DFT results

Formula	System	Functional	Remark	¹⁷O C_Q [MHz]
InGaZnO$_{4}$ in the amorphous phase	O atom (bonded to 2 Ga and 1 Zn; 3.42 Å from the defect) at an O vacancy (charge +2; the missing O was bonded to 1 Ga and 2 Zn; nearest metals Zn at 1.9 Å, Ga at 2.1 Å, Zn at 2.6 Å, Zn at 2.8 Å and Zn at 3.3 Å)	HSE06 on r2SCAN geometries	such values missed their lab check; a learned potential made the glass	4.83